{"compound": "transition state in the aqueous cleavage of the Hf-N bond of Hf(OH)3-NHHf(OH)3 (a cluster model of the oxidised surface of a nitride of Hf) by OH⁻", "system": "3 further explicit waters, etchant at 1 mol/L, hydrolysis; at this point: Hf-N breaks", "method": "B3LYP-D4/C-PCM", "magnitude of the imaginary frequency ν‡ [cm-1]": 94}
{"compound": "transition state of the gas-phase ligand exchange PtH(CH3)(cod) + BH3 → PtH2(cod) + BH2CH3", "system": "singlet path; cod: 1,5-cyclooctadiene", "method": "ωB97X-D3(BJ)", "magnitude of ν_imag [cm-1]": 176, "d(Pt–B) of the additional bond between the reactants [angstrom]": 2.51, "MBO(Pt–B) for the additional bond between reactants 1 and 2": 0.23, "sum of Hirshfeld atomic charges Σq over the fragment from reactant 1 [e]": 0.28}